Simulation summary

r2SCAN+rVV10 run on clean cubic TaN(100) in a distorted geometry, C atom (bonded to 3 H and N; one of 4 alike) of intact adsorbed W(NtBu)2(NMe2)2, 0.65 nm⁻² coverage (remark: the thin slab distorts; the surface is metastable, as it has a lower form; at best metastable, as a reacted form is lower; a bond of the surface opens) finished: shortest bond length C-H = 1.09 Å, longest bond length C-H = 1.10 Å, bond length C-N = 1.47 Å, height above the adsorbate-free surface's top heavy atom = 2.4 Å
r2SCAN+rVV10 run on hydroxylated monoclinic ZrO₂(001) surface (7.5 bridging OH/nm²), C atom (in C4H10AlO; bonded to 3 H and Al) of the adsorbed product of the step O-H* + AlMe2(OiPr) → O-AlMe(OiPr)* + CH4, 0.93 nm⁻² coverage (remark: the product may have lower forms) finished: shortest bond length C-H = 1.09 Å, longest bond length C-H = 1.10 Å, bond length C-Al = 1.97 Å, height above the adsorbate-free surface's top heavy atom = 2.5 Å
r2SCAN+rVV10 run on bare Si(100) slab with p(2×2) dimer buckling, C atom (bonded to 2 H, N and C; C-N 1.46 Å, C-C 1.53 Å; one of 2 alike) of intact adsorbed Hf(NEtMe)4, 0.42 nm⁻² coverage finished: shortest bond length C-H = 1.09 Å, longest bond length C-H = 1.10 Å, height above the adsorbate-free surface's top heavy atom = 3.5 Å
r2SCAN+rVV10 run on clean (010)-oriented NiSi surface (Pnma convention, b shorter than a and c), C atom (bonded to 3 H and Al) of intact adsorbed AlMe2(OiPr), 0.44 nm⁻² coverage (remark: the thin slab distorts; the surface is metastable, as it has a lower form; at best metastable, as a reacted form is lower) finished: shortest bond length C-H = 1.09 Å, longest bond length C-H = 1.10 Å, bond length C-Al = 1.95 Å, height above the adsorbate-free surface's top heavy atom = 3.4 Å
r2SCAN+rVV10 run on Rh(111) (clean surface), C atom (bonded to 2 H and 2 C) of intact adsorbed CpH, 1.01 nm⁻² coverage finished: shortest bond length C-H = 1.10 Å, longest bond length C-H = 1.11 Å, shortest bond length C-C = 1.51 Å, longest bond length C-C = 1.53 Å, height above the adsorbate-free surface's top heavy atom = 2.6 Å